DFT results

Q: What does PBE give for 2H-SiC (hexagonal wurtzite as starting point)?
A: The ρ_calc is 3.170 g cm⁻³, the mean nearest-neighbor separation is 1.893 Å, the unit-cell edge length a is 3.092 Å, the c-axis length is 5.074 Å and the shortest interatomic distance involving Si is 1.893 Å.
In experiments on SiC (P63mc), the density is 3.2 g/cm³ (2H wurtzite, single crystal, X-ray density, X-ray diffraction) and a = 3.081, c = 5.037 Å (2H, 300 K).

Task: estimate the PET-OMAD-S (machine-learned potential) result for WMoO₆ (tungsten molybdenum oxide) (Cmm2, #35) (ε_[001] = +3%, uniaxial).
Answer: energy relative to the unstrained structure 3.388 meV atom⁻¹ and axial stress under uniaxial loading (tensile positive) 2.432 GPa